When Ba2Hg3Ni7O14 (C2/m) is calculated with r²SCAN, the maximum spin magnetic moment on a single atom is 0.880 μ_B.

We ran GGA-PBE on orthorhombic barium cobalt boride (Ba3Co8B6) (Fmmm) and found that its maximum spin magnetic moment on a single atom is 0.000 μ_B.

We ran GGA-PBE on rhombohedral nickel hafnium oxide (NiHfO3) (R-3) (collinear AFM, moments changing sign from one (10-10) plane to the next) and found that its maximum spin magnetic moment on a single atom is 1.568 μ_B and its E − E(FM start) is -0.54 meV per Ni atom.

We ran GGA-PBE on tetragonal strontium manganese tin oxide (Sr2MnSnO6) (P4/mmm) (remark: not the ground state) and found that its maximum spin magnetic moment on a single atom is 2.967 μ_B.